Computed values

When a Nb5N6(0001)/germanium difluoride (101) stack is calculated with r2SCAN+rVV10, the shortest distance across is 1.97 Å and the interface dipole is -0.40 eV.
When a Pt6Si5(001)/zinc orthostannate (101) [spinel (111)] stack is calculated with r2SCAN+rVV10, the shortest distance across is 1.68 Å and the interface dipole is 1.52 eV.
When F-43m InP(100) on F-43m ZnSe(100), fit 2 is calculated with r2SCAN+rVV10 with HSE06 band edges, the valence offset (film less substrate) is 0.10 eV.
When a boron suboxide (01-12)/tetragonal zirconia(100) stack is calculated with r2SCAN+rVV10, the work of separation is 2.74 J/m², the shortest distance across is 1.44 Å and the interface dipole is 1.98 eV.
When a cobalt disilicide (111)/NbPd3(112) stack is calculated with r2SCAN+rVV10, the work of separation is 3.66 J/m², the shortest distance across is 2.32 Å and the contact potential is 0.31 eV.
When a LuMg(100)/zirconium trialuminide (001) stack is calculated with r2SCAN+rVV10, the work of separation is 2.72 J/m², the shortest distance across is 2.86 Å and the contact potential is -1.01 eV.
We ran r2SCAN+rVV10 on an indium germanate (010)/zinc metatitanate (0001) stack and found that its work of separation is 1.54 J/m², its shortest distance across is 1.90 Å and its interface dipole is 0.74 eV.
When a tantalum dioxide (100)/hexagonal zinc sulfide (0001)A [4H polytype] stack is calculated with r2SCAN+rVV10 (remark: this method failed a lab check: work of separation), the work of separation is 1.50 J/m².
When HfSeS on PdS2 is calculated with HSE06 with r2SCAN's spin-orbit shift, the theoretical lower sheet's gap is 2.214 eV and the theoretical upper sheet's gap is 1.411 eV.
We ran r2SCAN+rVV10 on a TmIn3(110)/SiGe(110) stack and found that its shortest distance across is 2.73 Å and its interface dipole is -1.44 eV.
When single-layer tungsten diselenide contacted by aluminum(111) is calculated with r2SCAN+rVV10 with HSE06 band edges (remark: this method failed a lab check: a barrier's change between two contacts, against spectra), the electron barrier is 0.663 eV and the hole barrier is 1.086 eV.
We ran r2SCAN+rVV10 on P42/mnm IrO2(110) on P4mm BaTiO3(100) (remark: this method failed a lab check: work of separation) and found that its work of separation is 2.15 J/m².